With r2SCAN (our DFT code, on VASP's structure), we obtain for B substituting for Si in plane 4 (site 2, 4 Si neighbors) at the a-Ti0.50Si0.50/Si interface, sample 10 a segregation energy E_seg from the bulk of -0.31 eV and an electron injection barrier shift of 0.790 eV.
Calculations on B for Si in the film (site 4, with 3 Ti, 2 Ge and 2 Si as neighbours) at a contact of amorphous Ti0.50(Si,Ge)0.50 on Si0.5Ge0.5, sample 4 with r2SCAN (VASP, relaxed, cells: 2) yield a segregation energy E_seg from the bulk of -0.46 eV, an electron injection barrier shift of 0.008 eV and a volume increase due to the dopant of -0.990 Å^3.
With HSE06 + spin-orbit coupling, we obtain for P substituting for Si in plane 3 (site 4, 4 Si neighbors) at the a-Ti0.50Si0.50/Si interface, sample 26 a segregation energy E_seg from the bulk of -0.31 eV and an electron injection barrier shift of -0.287 eV.
Calculations on substitutional P on Si site 1 (1 Ti, 1 Ge and 2 Si neighbors) in plane 1 of the amorphous Ti0.50(Si,Ge)0.50/Si0.5Ge0.5 interface (sample 3) with r2SCAN (VASP, unrelaxed) yield a segregation energy E_seg from the bulk of -1.07 eV and an electron injection barrier shift of -0.154 eV.
With r2SCAN (our DFT code, on VASP's structure, k points: 4), we obtain for sample 2 of the contact of amorphous Ti0.50(Si,Ge)0.50 on Si0.5Ge0.5 with Ge replaced by As at plane 4, site 3 (1 Ge and 3 Si neighbours) a segregation energy E_seg from the bulk of -0.39 eV and an electron injection barrier shift of -0.342 eV.
Calculations on As substituting for Si in plane 3 (site 1, 4 Si neighbors) at the a-Ti0.33Si0.67/Si interface, sample 2 with HSE06 + spin-orbit coupling yield a segregation energy E_seg from the bulk of -0.75 eV and an electron injection barrier shift of -0.624 eV.